Within PBEsol on HSE06 geometries, the La-Nb pair (La_Zr–Nb_Zr) in baddeleyite (ZrO2) (charge +1, spin 1/2, about C1 symmetry, nucleus: Zr with 7 O at 2.01 to 2.50 Å, 2.21 Å from the atom with the most spin) (remark: a lower, rearranged state exists; the isotropic part lacks core polarization) is found to have an axial ⁹¹Zr hyperfine coupling b (A∥ = a + 2b) of -1.30 MHz.